First-principles data

gaseous PHMe, name: hydrido(methyl)phosphorus
functional: G0W0@ωB97X-D3(BJ)//ωB97X-D3(BJ)
remark: not checked against measurements
binding energy of occupied level 7 (counted from the highest, with levels of like energy grouped): 18.5 eV
binding energy of occupied level 8 (counted from the highest, with levels of like energy grouped): 19.3 eV
binding energy of occupied level 9 (counted from the highest, with levels of like energy grouped): 23.5 eV

interstitial Si near the interface of HfO2/SiO2 on Si(001), 2.2 Å into the amorphous SiO2 from interface 2, the first interface of SiO2 with HfO2, bonded to 4 O at charge +2, bonded to 2 O at charge 0
functional: HISS
remark: one site in one model; includes a wider rearrangement of the stack; the defect moves or rebonds away from this site; not converged with the cell's size; its depth differs with its charge; the same calculation in HSE06 missed its lab check
transition level above valence band of Si (+2/0): 1.06 eV

ferroelectric orthorhombic hafnium oxide, W dopant on a Hf site, N↑ − N↓ equivalent to 1 μB at q = -3 and 0 μB at q = -4
functional: r²SCAN + one-dimensional multiphonon theory with HSE06 coupling
remark: the repulsion is overstated; such values missed their lab check badly, and real capture can be far faster
direct multiphonon capture cross-section at 300 K (electron capture at charge -3): 3.6e-22 cm²

amorphous InGaZnO4 cooled from the melt at 3 K/ps, O atom (bonded to 2 In, 1 Ga and 1 Zn; 3.96 Å from the defect) at interstitial H (charge -1; as a hydroxyl; nearest metals Zn at 2.5 Å, In at 2.6 Å, In at 2.7 Å, In at 2.7 Å and In at 2.7 Å)
functional: r2SCAN meta-GGA
remark: such values missed their lab check; a learned potential made the glass; metals trap two of the electrons, and in HSE06 such forms are almost never as stable as charge +1; includes a lasting rearrangement of the glass
quadrupole coupling C_Q of ¹⁷O: 2.20 MHz
field-gradient asymmetry η: 0.15

P at the Σ19 (331)[1-10] symmetric tilt grain boundary in fcc Cu, substituting on the most compressed Cu site, one solute atom per 1.11 nm²
functional: r2SCAN meta-GGA
remark: this method missed its lab check
segregation energy from a substitutional site in bulk Cu (negative if bound): -0.08 eV

amorphous Ga-Zn oxide (Ga:Zn = 1:2), O vacancy holding one H (charge 0; as H on metal; the missing O was bonded to 1 Ga and 3 Zn; nearest metals Ga at 2.0 Å, Zn at 2.0 Å, Zn at 2.5 Å, Zn at 2.5 Å and Zn at 2.8 Å)
functional: LAK on r²SCAN geometries
remark: not checked against measurements; a learned potential made the glass; this form is never the stable one in HSE06
standard deviation of the whole ESR pattern from In, Ga and H hyperfine splittings: 1.8 mT
standard deviation of the whole ESR pattern from In, Ga and H hyperfine splittings (without the nucleus that adds most): 0.9 mT
participation ratio of the spin (as a share of a cell of about 160 atoms): 0.042

As dangling-bond defect (two As–Ga back bonds, one As–Al) in the interfacial region of Al2O3 on As-terminated GaAs(001), 1.0 Å into the GaAs from interface 2, the lower As-terminated (001) face of GaAs against Al2O3, total charge 0, reaction: As-H + H2O → As-OH + H2
functional: r2SCAN meta-GGA
remark: one path at one site in one model; not checked against measurements
energy of the initial state relative to the neutral passivated site alone and H2O in the gas: -0.09 eV
energy of the final state relative to the neutral passivated site alone and H2O in the gas: -0.31 eV

single hydrogen atom at an oxygen vacancy site in amorphous In-W-Zn oxide, cation ratio In:W:Zn = 3:1:2
functional: HISS
remark: a learned potential made the glass; not checked against measurements
standard deviation over sites of the lowest single-hop barrier (charge +1, from H on metal to a hydroxyl): 0.28 eV
standard deviation over sites of the lowest single-hop barrier (charge +1, H moves among the metals): 0.45 eV